First-principles data

At the LDA level, the ordered Hf0.5Zr0.5O2(010) surface [P2_1/m, monoclinic] (3.6 Å film) shows an electron affinity of 2.83 eV. According to PBE, a mercury atom occupying an aluminum lattice site (Hg_Al) in ordered InGa0.5Al0.5O3 [R3, rhombohedral] (1 in 4) has a net spin moment of the cell of 1 μB and a largest spin moment on one atom of 0.173 μB.